DFT results

Formula  Symmetry  Functional  Result
monoclinic ZnLiRbH4  P2_1/m  r2SCAN meta-GGA  E_form -0.29 eV atom⁻¹
monoclinic Al2LaBa2Sb4  C2/m  r²SCAN+rVV10  spectral reflectance R(λ) at 450 nm 42 %; spectral reflectance R(λ) at 550 nm 36 %; spectral reflectance R(λ) at 633 nm 37 %; spectral reflectance R(λ) at 650 nm 37 %